First-principles data

Ba2Co2O5 (C2/c, No. 15)
functional: r2SCAN+U
largest atomic magnetic moment: 2.63 μB
magnetization: 0.00 T
energetic preference for ferromagnetism over the lowest-lying alternative ordering: -171 meV per magnetic atom

Tl2Fe2O5 (P4/mmm)
functional: r2SCAN+U
largest atomic magnetic moment: 3.76 μB
magnetization: 0.00 T
energetic preference for ferromagnetism over the lowest-lying alternative ordering: -278 meV per magnetic atom